First-principles data

hydroxylated α-Al2O3(0001), with 15.3 bridging OH per nm², Al atom (in CH3Al; bonded to C, and to 3 O of the surface) of the adsorbed product of the step O-H* + O-AlMe2* → (O)2AlMe* + CH4 (earlier: AlMe3 monomer binds at O-H and loses Me as CH4), coverage 0.73 per nm² / HSE06 ΔSCF on r2SCAN+rVV10 geometries (remark: its lab check passed, but had no case like this; the product may have lower forms) / Al 2p3/2 core-level shift with respect to the substrate line -0.23 eV
bare AlN(10-10), surface Al atom (bonded to 3 N, and to O of the adsorbate; level with the adsorbate-free surface's top heavy atom; Al-N 1.79 to 1.87 Å, Al-adsorbate O 2.02 Å; one of 2 alike) beside reacted dicobalt hexacarbonyl tert-butylacetylene (rearranged), coverage 0.59 per nm² / HSE06 ΔSCF on r2SCAN+rVV10 geometries (remark: its lab check passed, but had no case like this; other products may be lower) / Al 2p3/2 core-level shift with respect to the substrate line 0.80 eV
silicon (100) surface in the 2×1 reconstruction with one chlorine atom bonded to each dimer atom, Al atom (bonded to H and 2 C, and to Cl of the surface) of intact adsorbed AlHMe2, at a coverage of 0.85/nm² / PBEsol ΔSCF on r2SCAN+rVV10 geometries (remark: not checked against measurements; at best metastable, as a reacted form is lower) / core-level Al 2p3/2 binding-energy shift (relative to Al bonded to H and 2 C in gaseous AlHMe2) -1.84 eV
bare Ge(100), with buckled dimers (p(2×2)), Al atom (in AlCl2; bonded to 2 Cl, and to 2 Ge of the surface) of the adsorbed product of the step AlCl3 → AlCl2* + Cl*, coverage 0.78 per nm² / PBEsol ΔSCF on r2SCAN+rVV10 geometries (remark: not checked against measurements; the product may have lower forms) / Al 2p3/2 XPS peak shift in binding energy, referenced to Al with 3 bonded Cl neighbours in AlCl₃ vapour -4.22 eV